{"compound": "amorphous InGaZnO4 generated with a cooling rate of 3 K/ps", "system": "O atom (bonded to 1 In, 2 Ga and 1 Zn; 2.73 Å from the defect) at an O vacancy holding two H (charge 0; as two H on metals; the missing O was bonded to 2 In, 1 Ga and 1 Zn; nearest metals Ga at 1.7 Å, Zn at 2.0 Å, In at 2.2 Å, In at 2.6 Å and Zn at 3.3 Å)", "method": "HSE06 on r²SCAN geometries", "remark": "such values missed their lab check; a learned potential made the glass; the sign means little, as η is near 1", "¹⁷O quadrupole coupling C_Q (eQV_zz/h) [MHz]": -2.53}